DFT results

compound & symmetry & theory & remark & SrPb$_3$–CaPb$_3$ mixing energy (Pm$\bar{3}$m endmembers as reference) [meV per atom] \\
\hline
ordered Sr$_{0.75}$Ca$_{0.25}$Pb$_3$ & Im$\bar{3}$m, No. 229 & PET-OMAD-S (machine-learned potential) & doubtful: the cell and its end members may not have kept one structure & -0.46 \\